Relaxed structures from a DFT study of these cases:
- AlCl3 adsorbed on a full inhibitor layer of butanethiol (bound by BuSH → C4H9S* + ½ H2; 6.1 per nm²) on bare W(110)
- the reaction AlCl3 → AlCl2* + Cl* at a full inhibitor layer of butanethiol (bound by BuSH → C4H9S* + ½ H2; 6.1 per nm²) on bare W(110)
- the reaction [C4H9S]* + AlCl3 → Cl* + [C4H9S]AlCl2* at a full inhibitor layer of butanethiol (bound by BuSH → C4H9S* + ½ H2; 6.1 per nm²) on bare W(110)
- AlCl3 adsorbed on a full inhibitor layer of butanethiol (bound by BuSH → C4H9S* + ½ H2; 6.1 per nm²), less one molecule per cell, on bare W(110)
- the reaction [C4H9S]* + AlCl3 → Cl* + [C4H9S]AlCl2* at a full inhibitor layer of butanethiol (bound by BuSH → C4H9S* + ½ H2; 6.1 per nm²), less one molecule per cell, on bare W(110)
- the reaction AlCl3 → AlCl2* + Cl* at a full inhibitor layer of butanethiol (bound by BuSH → C4H9S* + ½ H2; 6.1 per nm²), less one molecule per cell, on bare W(110)
- the reaction AlCl3 → AlCl3* (between the inhibitors) at a full inhibitor layer of butanethiol (bound by BuSH → C4H9S* + ½ H2; 6.1 per nm²), less one molecule per cell, on bare W(110)

They can include metastable forms and reference structures, such as a clean host or a free molecule. Learned potentials proposed many of the starting structures, and made any amorphous part.

A slab (AlC32Cl3H72S8W84), relaxed in r2SCAN+rVV10 with the first 42 atoms held:
200
Lattice="12.9382 0 0 -5.9863 11.47 0 0 0 30" pbc="T T F"
W 3.862 0.273 6
W 11.586 0.819 6
W 6.373 1.365 6
W 1.159 1.912 6
W 8.883 2.458 6
W 3.669 3.004 6
W -1.545 3.55 6
W 6.179 4.096 6
W 0.965 4.643 6
W 8.69 5.189 6
W 3.476 5.735 6
W -1.738 6.281 6
W 5.986 6.827 6
W 0.772 7.374 6
W 8.497 7.92 6
W 3.283 8.466 6
W -1.931 9.012 6
W 5.793 9.558 6
W 0.579 10.104 6
W -4.635 10.651 6
W 3.09 11.197 6
W 0 0 8.235
W 7.724 0.546 8.235
W 2.51 1.092 8.235
W 10.235 1.639 8.235
W 5.021 2.185 8.235
W -0.193 2.731 8.235
W 7.531 3.277 8.235
W 2.317 3.823 8.235
W 10.042 4.37 8.235
W 4.828 4.916 8.235
W -0.386 5.462 8.235
W 7.338 6.008 8.235
W 2.124 6.554 8.235
W -3.09 7.101 8.235
W 4.635 7.647 8.235
W -0.579 8.193 8.235
W 7.145 8.739 8.235
W 1.931 9.285 8.235
W -3.283 9.832 8.235
W 4.441 10.378 8.235
W -0.772 10.924 8.235
W 3.859 0.276 10.456
W 11.583 0.813 10.481
W 6.375 1.358 10.461
W 1.17 1.912 10.487
W 8.881 2.466 10.462
W 3.682 3.005 10.462
W -1.55 3.559 10.486
W 6.171 4.102 10.462
W 0.957 4.629 10.481
W 8.693 5.187 10.456
W 3.465 5.727 10.496
W -1.743 6.292 10.461
W 5.982 6.825 10.466
W 0.771 7.361 10.495
W 8.488 7.919 10.46
W 3.278 8.457 10.452
W -1.922 9.008 10.461
W 5.801 9.566 10.484
W 0.579 10.101 10.466
W -4.626 10.653 10.462
W 3.093 11.207 10.484
W 7.712 0.555 12.617
W 2.516 1.084 12.623
W 5.016 2.173 12.65
W -0.225 2.677 12.597
W 7.515 3.271 12.644
W 10.033 4.371 12.622
W 4.825 4.93 12.648
W 2.162 6.616 12.613
W -3.099 7.09 12.648
W -0.566 8.197 12.643
W 7.159 8.731 12.617
W -3.281 9.813 12.644
W 4.405 10.318 12.611
W 7.337 5.997 12.652
W 4.634 7.624 12.69
W 1.911 9.274 12.69
W -0.781 10.918 12.652
W 10.21 1.632 12.767
W 2.329 3.808 12.78
W -0.404 5.464 12.774
W 6.958 11.444 12.767
S 0.553 3.965 14.431
S 11.17 0.128 14.465
S 9.059 3.137 14.547
S 4.118 3.479 14.53
S -1.534 6.899 14.526
S 6.388 7.279 14.498
S 0.798 10.671 14.496
S -4.111 11.12 14.549
H 3.819 0.448 15.74
H 6.605 1.266 15.715
H 8.894 5.232 15.735
H 8.31 8.077 15.701
H 5.849 4.57 15.81
H -1.413 8.975 15.768
C 7.158 0.349 15.94
H 8.227 0.575 15.905
H 0.083 8.026 15.946
C 7.243 8.139 15.939
H 6.946 9.19 15.912
C 2.752 0.492 15.982
H 2.443 1.54 15.977
C 9.411 4.299 15.98
C 4.781 4.437 16.005
H 10.488 4.492 15.976
H 4.292 5.415 15.973
C -1.009 7.98 15.974
H 4.64 9.015 15.956
H 3.157 9.913 15.96
C 4.906 11.129 16.241
C 0.509 3.889 16.281
H 0.253 1.76 16.441
H -1.247 2.659 16.442
C 4.132 9.849 16.452
H 1.556 3.914 16.592
H 0.035 4.823 16.591
H 10.381 0.523 16.676
H 5.91 11.078 16.671
C -0.219 2.672 16.823
H 4.964 2.686 17.232
H 7.853 3.513 17.228
H 7.199 6.418 17.219
H -2.632 7.305 17.203
C 6.882 7.468 17.247
H -3.26 10.213 17.224
H -0.32 10.971 17.225
C 0.758 11.178 17.248
C 4.511 3.684 17.291
C 8.938 3.671 17.274
C -1.539 7.377 17.256
H 1.25 10.204 17.348
C -3.586 11.26 17.277
H 9.381 2.672 17.377
H 3.433 3.517 17.405
H -1.174 6.347 17.351
H 5.794 7.449 17.362
H -4.678 11.224 17.385
H 2.186 8.33 17.747
H 3.678 7.416 17.759
C 3.962 9.561 17.941
C 3.18 8.284 18.2
H 4.092 0.497 18.408
H 8.149 0.824 18.432
H 6.55 1.523 18.393
C -0.211 2.686 18.353
H 6.109 4.573 18.426
H 8.859 5.503 18.403
H 8.594 8.135 18.372
H 7.235 9.227 18.434
H 4.948 9.495 18.417
H 3.457 10.408 18.421
C 3.001 0.467 18.504
C 7.084 0.568 18.461
H 2.681 1.513 18.527
C 5.029 4.417 18.525
C 9.293 4.502 18.504
H 10.379 4.644 18.526
C -1.126 8.152 18.502
C 7.501 8.164 18.457
H -0.036 8.255 18.525
H -1.528 9.169 18.474
H 4.582 5.416 18.566
H 12.452 0.559 18.718
H 10.952 1.482 18.705
H 0.826 2.716 18.705
H -0.659 3.622 18.702
C 12.004 1.515 19.001
H 3.055 8.094 19.267
Cl 1.39 5.656 19.365
H -1.353 6.376 19.712
H 5.176 2.675 19.819
C 4.726 3.671 19.819
H 7.75 3.713 19.813
C 8.833 3.859 19.806
H 7.323 6.494 19.838
C -1.606 7.452 19.765
C 7.054 7.552 19.778
H -3.059 10.21 19.822
H -0.29 11.102 19.849
C -3.378 11.256 19.809
C 0.775 11.345 19.779
H 9.298 2.879 19.942
H 3.647 3.546 19.949
H -2.695 7.424 19.865
H 5.968 7.617 19.886
H 1.331 10.409 19.874
H -4.462 11.266 19.944
H 12.04 1.592 20.09
H 7.015 0.502 20.637
H 7.504 8.063 20.632
H 3.057 0.283 20.672
H 5.104 4.211 20.689
H 9.096 4.47 20.672
H -1.246 7.944 20.68
Al 0.297 6.29 21.031
Cl -0.847 4.872 22.048
Cl 1.07 7.927 22.069

A slab (AlC32Cl3H72S8W84), relaxed in r2SCAN+rVV10 with the first 42 atoms held:
200
Lattice="12.9382 0 0 -5.9863 11.47 0 0 0 30" pbc="T T F"
W 3.862 0.273 6
W 11.586 0.819 6
W 6.373 1.365 6
W 1.159 1.912 6
W 8.883 2.458 6
W 3.669 3.004 6
W -1.545 3.55 6
W 6.179 4.096 6
W 0.965 4.643 6
W 8.69 5.189 6
W 3.476 5.735 6
W -1.738 6.281 6
W 5.986 6.827 6
W 0.772 7.374 6
W 8.497 7.92 6
W 3.283 8.466 6
W -1.931 9.012 6
W 5.793 9.558 6
W 0.579 10.104 6
W -4.635 10.651 6
W 3.09 11.197 6
W 0 0 8.235
W 7.724 0.546 8.235
W 2.51 1.092 8.235
W 10.235 1.639 8.235
W 5.021 2.185 8.235
W -0.193 2.731 8.235
W 7.531 3.277 8.235
W 2.317 3.823 8.235
W 10.042 4.37 8.235
W 4.828 4.916 8.235
W -0.386 5.462 8.235
W 7.338 6.008 8.235
W 2.124 6.554 8.235
W -3.09 7.101 8.235
W 4.635 7.647 8.235
W -0.579 8.193 8.235
W 7.145 8.739 8.235
W 1.931 9.285 8.235
W -3.283 9.832 8.235
W 4.441 10.378 8.235
W -0.772 10.924 8.235
W 3.858 0.276 10.457
W 11.583 0.813 10.482
W 6.375 1.358 10.461
W 1.169 1.913 10.487
W 8.881 2.466 10.462
W 3.681 3.005 10.462
W -1.55 3.559 10.487
W 6.171 4.102 10.461
W 0.957 4.629 10.481
W 8.694 5.186 10.456
W 3.465 5.726 10.496
W -1.743 6.292 10.461
W 5.983 6.825 10.466
W 0.77 7.36 10.495
W 8.489 7.919 10.46
W 3.278 8.457 10.451
W -1.922 9.007 10.46
W 5.801 9.565 10.484
W 0.579 10.101 10.465
W -4.626 10.653 10.462
W 3.092 11.208 10.484
W 7.711 0.555 12.616
W 2.515 1.083 12.623
W -0.225 2.676 12.596
W 7.513 3.271 12.643
W 10.033 4.371 12.621
W 4.825 4.93 12.648
W 2.162 6.617 12.611
W -3.1 7.091 12.648
W -0.565 8.197 12.643
W 7.158 8.73 12.616
W -3.28 9.813 12.643
W 4.405 10.318 12.608
W 5.016 2.172 12.65
W 7.338 5.996 12.651
W 4.634 7.624 12.689
W 1.911 9.274 12.689
W -0.783 10.918 12.651
W 10.207 1.633 12.766
W 2.329 3.806 12.781
W -0.406 5.464 12.776
W 6.959 11.443 12.764
S 0.552 3.964 14.43
S 11.17 0.126 14.465
S 9.055 3.132 14.546
S 4.118 3.478 14.53
S -1.532 6.9 14.527
S 6.384 7.273 14.495
S 0.796 10.664 14.493
S -4.11 11.115 14.55
H 3.825 0.435 15.736
H 6.609 1.263 15.705
H 8.9 5.231 15.728
H 8.305 8.08 15.693
H 5.85 4.57 15.809
H -1.393 8.978 15.765
C 7.165 0.347 15.93
H 8.232 0.574 15.889
H 0.093 8.012 15.948
C 7.238 8.137 15.933
H 4.632 9.002 15.93
H 6.937 9.187 15.907
H 3.15 9.901 15.937
C 2.759 0.487 15.979
H 2.456 1.538 15.971
C 9.42 4.299 15.971
C 4.782 4.437 16.005
H 10.496 4.492 15.959
H 4.293 5.414 15.974
C -0.999 7.978 15.973
C 4.899 11.113 16.236
C 0.504 3.873 16.28
H 0.244 1.743 16.413
H -1.253 2.644 16.435
C 4.124 9.831 16.432
H 1.55 3.897 16.592
H 0.028 4.804 16.598
H 10.374 0.504 16.677
H 5.901 11.058 16.669
C -0.224 2.651 16.81
H 4.962 2.684 17.229
H 7.873 3.514 17.236
H 7.212 6.418 17.216
H -2.632 7.319 17.199
C 6.884 7.464 17.243
H -3.278 10.209 17.221
H -0.306 10.972 17.225
C 0.771 11.18 17.242
C 4.515 3.684 17.292
C 8.958 3.675 17.272
C -1.539 7.387 17.258
H 1.265 10.208 17.346
C -3.585 11.262 17.277
H 9.404 2.678 17.377
H 3.437 3.524 17.412
H -1.178 6.356 17.364
H 5.796 7.434 17.358
H -4.676 11.247 17.392
H 3.661 7.384 17.704
H 2.169 8.299 17.705
C 3.946 9.527 17.917
C 3.163 8.246 18.157
C -0.205 2.647 18.34
H 4.116 0.455 18.4
C 7.1 0.577 18.45
H 8.166 0.833 18.416
H 6.566 1.532 18.377
H 6.126 4.562 18.417
H 8.882 5.512 18.393
H 8.589 8.159 18.36
H 7.213 9.228 18.43
H 4.929 9.455 18.396
H 3.439 10.367 18.405
C 3.025 0.457 18.5
H 2.734 1.512 18.521
C 5.045 4.413 18.523
C 9.32 4.512 18.495
H 10.407 4.659 18.508
C -1.131 8.173 18.499
C 7.496 8.169 18.45
H -0.041 8.27 18.53
H -1.526 9.192 18.454
H 4.605 5.416 18.565
H 12.441 0.519 18.692
H 10.95 1.456 18.699
H 0.835 2.665 18.684
H -0.642 3.583 18.702
C 12.005 1.477 18.985
H 3.038 8.041 19.222
Cl 1.344 5.626 19.404
H -1.363 6.417 19.741
H 5.183 2.669 19.814
C 4.743 3.671 19.818
H 7.792 3.72 19.818
C 8.874 3.875 19.804
H 7.356 6.496 19.831
H -2.717 7.455 19.845
C -1.627 7.492 19.766
C 7.066 7.548 19.773
H -3.095 10.202 19.816
H -0.268 11.115 19.845
C -3.37 11.261 19.807
C 0.795 11.362 19.772
H 9.347 2.9 19.945
H 5.979 7.591 19.885
H 1.355 10.428 19.871
H 3.665 3.558 19.958
H -4.451 11.316 19.953
H 12.052 1.545 20.074
H 7.034 0.524 20.626
H 7.509 8.068 20.626
H 3.094 0.267 20.666
H 5.136 4.205 20.686
H 9.135 4.494 20.665
H -1.289 8.005 20.679
Al 0.293 6.371 21.052
Cl 1.104 8.06 21.971
Cl -0.851 5.038 22.175

A slab (C32H72S8W84), relaxed in r2SCAN+rVV10 with the first 42 atoms held:
196
Lattice="12.9382 0 0 -5.9863 11.47 0 0 0 27.5" pbc="T T F"
W 3.862 0.273 6
W 11.586 0.819 6
W 6.373 1.365 6
W 1.159 1.912 6
W 8.883 2.458 6
W 3.669 3.004 6
W -1.545 3.55 6
W 6.179 4.096 6
W 0.965 4.643 6
W 8.69 5.189 6
W 3.476 5.735 6
W -1.738 6.281 6
W 5.986 6.827 6
W 0.772 7.374 6
W 8.497 7.92 6
W 3.283 8.466 6
W -1.931 9.012 6
W 5.793 9.558 6
W 0.579 10.104 6
W -4.635 10.651 6
W 3.09 11.197 6
W 0 0 8.235
W 7.724 0.546 8.235
W 2.51 1.092 8.235
W 10.235 1.639 8.235
W 5.021 2.185 8.235
W -0.193 2.731 8.235
W 7.531 3.277 8.235
W 2.317 3.823 8.235
W 10.042 4.37 8.235
W 4.828 4.916 8.235
W -0.386 5.462 8.235
W 7.338 6.008 8.235
W 2.124 6.554 8.235
W -3.09 7.101 8.235
W 4.635 7.647 8.235
W -0.579 8.193 8.235
W 7.145 8.739 8.235
W 1.931 9.285 8.235
W -3.283 9.832 8.235
W 4.441 10.378 8.235
W -0.772 10.924 8.235
W 8.875 2.467 10.45
W 3.859 0.276 10.454
W 11.587 0.821 10.487
W 6.378 1.354 10.457
W 1.166 1.915 10.5
W 3.682 2.999 10.452
W -1.546 3.558 10.5
W 6.171 4.105 10.457
W 0.957 4.63 10.484
W 8.695 5.187 10.454
W 3.465 5.727 10.498
W -1.749 6.291 10.452
W 5.982 6.826 10.467
W 0.771 7.36 10.498
W 8.483 7.919 10.457
W 3.279 8.46 10.457
W -1.92 9.008 10.457
W 5.797 9.571 10.496
W 0.58 10.101 10.468
W -4.623 10.648 10.45
W 3.099 11.207 10.495
W 7.712 0.547 12.622
W 2.519 1.088 12.626
W 5.022 2.167 12.638
W -0.206 2.709 12.618
W 7.512 3.273 12.623
W 10.034 4.375 12.626
W 4.83 4.924 12.641
W 2.161 6.616 12.617
W -3.107 7.093 12.638
W -0.572 8.199 12.641
W 7.15 8.727 12.622
W -3.279 9.814 12.625
W 4.393 10.298 12.634
W 7.339 6 12.656
W 4.63 7.614 12.703
W 1.903 9.266 12.702
W -0.781 10.921 12.657
W 10.19 1.647 12.765
W 2.349 3.791 12.775
W -0.431 5.474 12.776
W -5.958 11.435 12.766
S 11.228 0.229 14.413
S 9.033 3.083 14.522
S 4.136 3.449 14.52
S 0.654 4.126 14.452
S -1.559 6.904 14.52
S 6.355 7.266 14.496
S 0.801 10.643 14.498
S -4.151 11.077 14.522
H 3.678 0.573 15.738
H 9.03 5.167 15.733
H 6.64 1.216 15.754
H 5.89 4.514 15.786
H 8.232 8.076 15.761
H -1.426 8.954 15.784
C 7.2 0.296 15.947
H 8.267 0.522 15.882
C 7.156 8.155 15.946
H 6.869 9.207 15.874
C 2.61 0.511 15.97
H 2.196 1.523 15.961
C 9.473 4.193 15.966
H 10.561 4.298 15.957
C 4.824 4.385 15.994
H 4.348 5.37 15.986
C -1.047 7.949 15.993
H 0.046 7.982 15.984
C 11.469 0.624 16.209
C 0.992 4.68 16.206
H 12.552 0.703 16.324
H 11.03 1.617 16.329
H 2.078 4.751 16.272
H 0.568 5.683 16.267
H 5.299 10.09 16.967
H 3.801 10.989 16.971
H 0.815 2.739 17.104
H -0.673 3.662 17.101
H 5.065 2.637 17.212
H 7.861 3.498 17.202
C 0.41 3.748 17.245
H 7.008 6.454 17.236
H -2.708 7.351 17.209
H -3.243 10.23 17.203
H -0.241 10.861 17.231
C 4.876 11.082 17.155
C 4.564 3.611 17.271
C 8.952 3.602 17.261
C -1.612 7.362 17.27
H 5.644 7.549 17.347
C 6.737 7.517 17.254
C 0.828 11.105 17.255
C -3.66 11.244 17.263
H 9.341 2.584 17.386
H 3.494 3.389 17.36
H -1.311 6.311 17.359
H 1.356 10.148 17.354
H -4.742 11.113 17.386
H 6.626 1.485 18.338
H 8.462 8.205 18.34
H 3.973 0.593 18.381
H 6.101 4.581 18.424
H 8.908 5.444 18.374
H -1.472 9.172 18.424
C 2.887 0.495 18.484
C 7.112 0.512 18.468
H 8.186 0.723 18.509
H 2.5 1.521 18.504
C 5.031 4.361 18.515
C 9.331 4.439 18.479
H 10.418 4.577 18.495
C -1.169 8.123 18.515
C 7.374 8.188 18.467
H 7.066 9.239 18.501
C 11.108 0.017 18.607
H 4.529 5.335 18.556
H -0.073 8.132 18.559
C 0.699 4.218 18.669
H 12.188 0.109 18.777
H 10.695 1.019 18.778
H 1.782 4.296 18.809
H 0.304 5.232 18.8
H 4.942 9.504 19.458
H 3.441 10.424 19.462
H 0.522 2.279 19.627
H -0.979 3.198 19.593
C 4.522 10.501 19.599
C 0.104 3.285 19.716
H 5.263 2.616 19.788
C 4.769 3.591 19.803
H 7.791 3.691 19.817
C 8.877 3.813 19.791
H 7.384 6.47 19.796
H -2.825 7.521 19.785
C -1.732 7.531 19.801
C 7.019 7.5 19.78
H -3.041 10.246 19.811
H -0.411 11.187 19.78
C -3.442 11.264 19.792
C 0.67 11.349 19.777
H 9.317 2.82 19.924
H 3.7 3.411 19.943
H -1.401 6.497 19.935
H 5.936 7.46 19.923
H 1.143 10.375 19.928
H -4.525 11.188 19.923
H 6.904 0.507 20.637
H 9.166 4.423 20.649
H 7.45 8.023 20.637
H 4.71 10.803 20.632
H 2.949 0.329 20.654
H 0.297 3.641 20.73
H 5.131 4.136 20.677
H -1.414 8.098 20.678

A slab (C32H72S8W84), relaxed in r2SCAN+rVV10 with the first 42 atoms held:
196
Lattice="12.9382 0 0 -5.9863 11.47 0 0 0 27.5" pbc="T T F"
W 3.862 0.273 6
W 11.586 0.819 6
W 6.373 1.365 6
W 1.159 1.912 6
W 8.883 2.458 6
W 3.669 3.004 6
W -1.545 3.55 6
W 6.179 4.096 6
W 0.965 4.643 6
W 8.69 5.189 6
W 3.476 5.735 6
W -1.738 6.281 6
W 5.986 6.827 6
W 0.772 7.374 6
W 8.497 7.92 6
W 3.283 8.466 6
W -1.931 9.012 6
W 5.793 9.558 6
W 0.579 10.104 6
W -4.635 10.651 6
W 3.09 11.197 6
W 0 0 8.235
W 7.724 0.546 8.235
W 2.51 1.092 8.235
W 10.235 1.639 8.235
W 5.021 2.185 8.235
W -0.193 2.731 8.235
W 7.531 3.277 8.235
W 2.317 3.823 8.235
W 10.042 4.37 8.235
W 4.828 4.916 8.235
W -0.386 5.462 8.235
W 7.338 6.008 8.235
W 2.124 6.554 8.235
W -3.09 7.101 8.235
W 4.635 7.647 8.235
W -0.579 8.193 8.235
W 7.145 8.739 8.235
W 1.931 9.285 8.235
W -3.283 9.832 8.235
W 4.441 10.378 8.235
W -0.772 10.924 8.235
W 3.858 0.274 10.455
W 11.583 0.814 10.484
W 6.376 1.357 10.458
W 1.168 1.913 10.489
W 8.883 2.465 10.464
W 3.683 3.003 10.458
W -1.548 3.559 10.489
W 6.171 4.102 10.46
W 0.958 4.629 10.48
W 8.693 5.186 10.455
W 3.465 5.728 10.497
W -1.745 6.293 10.458
W 5.982 6.826 10.466
W 0.771 7.361 10.497
W 8.488 7.919 10.458
W 3.279 8.459 10.455
W -1.922 9.007 10.46
W 5.799 9.567 10.485
W 0.58 10.1 10.466
W -4.628 10.654 10.464
W 3.094 11.206 10.485
W 7.711 0.555 12.614
W 2.516 1.084 12.62
W 5.017 2.171 12.644
W -0.226 2.677 12.606
W 7.515 3.27 12.643
W 10.032 4.37 12.62
W 4.826 4.927 12.646
W 2.163 6.618 12.617
W -3.1 7.091 12.644
W -0.569 8.197 12.646
W 7.159 8.733 12.614
W -3.282 9.814 12.643
W 4.412 10.33 12.621
W 7.336 5.997 12.65
W 4.633 7.625 12.691
W 1.912 9.274 12.692
W -0.782 10.917 12.651
W 10.21 1.63 12.772
W 2.337 3.806 12.77
W -0.411 5.471 12.771
W 6.955 11.444 12.773
S 0.578 4.003 14.415
S 11.17 0.134 14.502
S 9.058 3.147 14.544
S 4.124 3.463 14.526
S -1.541 6.895 14.526
S 6.386 7.281 14.492
S 0.796 10.668 14.492
S -4.108 11.125 14.543
H 3.811 0.453 15.749
H 6.627 1.269 15.706
H 8.859 5.229 15.75
H 8.293 8.099 15.706
H 5.882 4.542 15.781
H -1.391 8.951 15.784
C 7.161 0.343 15.938
H 8.233 0.55 15.913
C 7.225 8.146 15.938
H 4.603 8.979 15.852
H 6.914 9.193 15.91
H 3.124 9.876 15.853
C 2.743 0.491 15.984
H 2.428 1.537 15.982
C 9.39 4.302 15.986
C 4.816 4.414 15.991
H 10.463 4.512 15.986
H 4.333 5.395 15.969
C -1.016 7.945 15.992
H 0.077 7.966 15.973
C 0.612 4.053 16.264
C 4.857 11.066 16.274
C 4.076 9.777 16.384
H 0.337 1.94 16.542
H -1.151 2.856 16.544
H 1.671 4.078 16.529
H 0.158 5.01 16.533
H 10.323 0.444 16.728
H 5.85 10.995 16.727
C -0.111 2.878 16.889
H 5.032 2.668 17.219
H 7.841 3.482 17.221
H 7.221 6.429 17.222
H -2.669 7.332 17.216
C 6.866 7.467 17.242
H -3.251 10.208 17.22
H -0.349 11.019 17.22
C 0.735 11.181 17.242
C 4.559 3.656 17.277
C 8.925 3.651 17.272
C -1.574 7.367 17.277
H 5.776 7.407 17.337
H 1.184 10.187 17.338
C -3.602 11.247 17.272
H 9.377 2.654 17.359
H 3.485 3.465 17.387
H -1.25 6.325 17.387
H 3.568 7.25 17.385
H 2.069 8.158 17.395
H -4.695 11.187 17.361
C 3.823 9.357 17.83
C 3.034 8.055 17.899
H 4.039 0.542 18.418
H 8.176 0.749 18.437
H 6.618 1.534 18.386
C -0.063 2.953 18.414
H 6.138 4.564 18.423
H 8.843 5.471 18.421
H 8.531 8.216 18.385
H -1.497 9.187 18.423
H 4.777 9.244 18.357
H 7.117 9.238 18.435
H 3.281 10.151 18.358
C 2.95 0.462 18.511
C 7.098 0.552 18.459
H 2.582 1.493 18.546
C 5.058 4.402 18.511
C 9.272 4.467 18.513
H 10.357 4.614 18.549
H 4.608 5.401 18.535
C -1.146 8.154 18.512
H -0.052 8.212 18.541
C 7.438 8.189 18.458
H 0.983 2.984 18.741
H -0.507 3.899 18.743
H -0.329 0.834 18.782
H 11.107 1.755 18.781
H 2.849 7.739 18.929
C -0.779 1.785 19.077
H 5.188 2.668 19.816
C 4.742 3.666 19.807
H 7.715 3.681 19.809
C 8.8 3.813 19.805
H 7.339 6.51 19.834
H -2.752 7.477 19.813
C -1.66 7.536 19.806
C 7.014 7.552 19.774
H -3.019 10.188 19.806
C -3.399 11.213 19.803
H -0.335 11.162 19.833
C 0.74 11.352 19.775
H 9.248 2.824 19.93
H 3.662 3.542 19.929
H -1.279 6.519 19.93
H 5.925 7.559 19.876
H 1.246 10.388 19.876
H -4.483 11.158 19.929
H -0.739 1.853 20.166
H 7.004 0.499 20.632
H 7.434 8.083 20.631
H 2.999 0.255 20.675
H 5.116 4.209 20.677
H 9.067 4.412 20.678
H -1.351 8.116 20.678

A slab (AlC32Cl3H72S8W84), relaxed in r2SCAN+rVV10 with the first 42 atoms held:
200
Lattice="12.9382 0 0 -5.9863 11.47 0 0 0 30" pbc="T T F"
W 3.862 0.273 6
W 11.586 0.819 6
W 6.373 1.365 6
W 1.159 1.912 6
W 8.883 2.458 6
W 3.669 3.004 6
W -1.545 3.55 6
W 6.179 4.096 6
W 0.965 4.643 6
W 8.69 5.189 6
W 3.476 5.735 6
W -1.738 6.281 6
W 5.986 6.827 6
W 0.772 7.374 6
W 8.497 7.92 6
W 3.283 8.466 6
W -1.931 9.012 6
W 5.793 9.558 6
W 0.579 10.104 6
W -4.635 10.651 6
W 3.09 11.197 6
W 0 0 8.235
W 7.724 0.546 8.235
W 2.51 1.092 8.235
W 10.235 1.639 8.235
W 5.021 2.185 8.235
W -0.193 2.731 8.235
W 7.531 3.277 8.235
W 2.317 3.823 8.235
W 10.042 4.37 8.235
W 4.828 4.916 8.235
W -0.386 5.462 8.235
W 7.338 6.008 8.235
W 2.124 6.554 8.235
W -3.09 7.101 8.235
W 4.635 7.647 8.235
W -0.579 8.193 8.235
W 7.145 8.739 8.235
W 1.931 9.285 8.235
W -3.283 9.832 8.235
W 4.441 10.378 8.235
W -0.772 10.924 8.235
W 3.675 3.002 10.443
W -1.766 6.292 10.437
W 3.113 11.18 10.448
W 3.88 0.282 10.478
W 11.59 0.824 10.5
W 6.39 1.364 10.459
W 1.159 1.905 10.51
W 8.872 2.466 10.46
W -1.536 3.55 10.469
W 6.169 4.081 10.482
W 0.96 4.643 10.473
W 8.682 5.183 10.466
W 3.47 5.73 10.507
W 5.984 6.815 10.464
W 0.767 7.368 10.47
W 8.479 7.925 10.454
W 3.275 8.455 10.475
W -1.931 9.004 10.457
W 5.789 9.56 10.502
W 0.581 10.097 10.462
W -4.636 10.643 10.463
W 7.778 0.559 12.596
W 2.534 1.081 12.626
W 10.217 1.625 12.615
W -0.461 5.458 12.579
W 7.323 6.02 12.641
W 7.13 8.755 12.631
W 1.858 9.267 12.63
W -3.319 9.821 12.637
W -0.815 10.861 12.612
W -0.157 2.8 12.694
W 7.586 3.313 12.705
W 2.393 3.728 12.716
W 10.035 4.4 12.663
W 4.865 4.878 12.657
W 2.147 6.51 12.684
W -3.089 7.11 12.658
W 4.612 7.597 12.736
W -0.614 8.209 12.682
W 4.381 10.332 12.709
W 5.042 2.171 12.757
W 6.954 11.43 12.794
S 6.21 0.743 14.374
S 11.811 1.436 14.413
S 1.022 4.936 14.375
S 6.35 7.308 14.509
S -4.204 11.073 14.525
S 4.119 3.52 14.592
S 8.981 3.533 14.735
S -1.753 7.236 14.699
Al 3.384 8.36 14.918
Cl 1.211 9 15.115
Cl 4.155 10.462 15.302
H 7.857 8.903 15.531
H 2.256 1.7 15.714
H -1.714 9.458 15.708
H 3.599 0.543 15.77
C 2.521 0.656 15.901
H 6.004 4.18 15.93
H 7.834 5.35 15.906
H 4.783 5.47 15.895
C 6.931 8.454 15.887
H 6.166 9.229 15.926
C 4.941 4.402 16.043
H 9.596 5.506 15.98
H 0.946 6.592 16.032
C -2.097 8.488 16.037
C -0.868 2.092 16.115
H 6.986 2.081 16.141
H -1.274 3.104 16.057
C 8.762 4.806 16.08
C 1.303 5.564 16.102
H -3.184 8.552 16.119
C 6.328 1.208 16.161
H 0.214 2.15 16.232
H 2.387 5.583 16.189
H 5.323 1.517 16.443
H 1.828 11.213 16.649
Cl 3.69 7.672 16.99
C 6.868 0.114 17.051
H 11.741 0.228 17.141
H 10.332 1.26 17.06
H -0.433 4.839 17.145
H 0.191 10.733 17.054
C 2.04 0.134 17.239
C 11.417 1.271 17.205
C 7.107 7.757 17.224
H 0.947 0.187 17.284
H 0.982 3.799 17.3
C 0.657 4.844 17.26
H 6.411 6.916 17.308
H 8.117 7.343 17.292
C -1.475 8.013 17.339
H -0.384 8.083 17.271
H -3.691 10.543 17.312
H 4.47 2.831 17.437
H 9.648 3.402 17.44
C 4.366 3.916 17.358
H 3.291 4.114 17.388
C 8.789 4.082 17.418
H 7.904 3.44 17.503
H -1.707 6.949 17.478
H 5.825 9.087 18.301
H 7.504 9.593 18.285
H 3.732 0.833 18.369
C 2.638 0.88 18.427
H 2.38 1.944 18.36
C 6.853 8.72 18.384
C 7.086 0.597 18.482
H 7.825 1.405 18.482
H 6.117 4.432 18.496
H 0.734 6.591 18.512
H -1.672 9.84 18.465
C 11.764 1.829 18.581
H -1.494 2.874 18.645
C 5.032 4.56 18.571
C 8.849 5.001 18.633
C 1.036 5.542 18.568
H 4.843 5.638 18.554
H 9.734 5.644 18.559
H 7.988 5.67 18.625
H -3.063 8.777 18.562
C -1.967 8.788 18.556
H -0.085 1.848 18.696
H 2.126 5.56 18.663
H 6.159 1.028 18.881
H 2.492 10.484 18.982
H 0.824 10.138 19.426
C 1.576 10.93 19.377
H 10.046 1.028 19.629
C 11.136 1.019 19.704
H -0.678 4.884 19.727
C 7.066 8.08 19.75
H 5.471 11.444 19.658
C 2.174 0.319 19.766
C 0.414 4.888 19.793
H 1.086 0.356 19.855
H 4.773 2.891 19.934
H 0.74 3.849 19.897
C 4.536 3.958 19.879
C 8.871 4.232 19.947
H 6.414 7.212 19.882
H 8.098 7.739 19.875
C -1.453 8.215 19.87
H -0.361 8.205 19.9
H -3.511 10.745 19.88
H 7.983 3.599 20.042
H 9.745 3.58 20.017
H 3.451 4.058 19.974
H -1.792 7.184 20.003
H 1.772 11.27 20.396
H 2.597 0.883 20.6
H 6.849 8.785 20.555
H 11.408 1.413 20.686
H 4.993 4.446 20.743
H 0.689 5.419 20.706
H -1.804 8.795 20.726
H 8.888 4.908 20.805
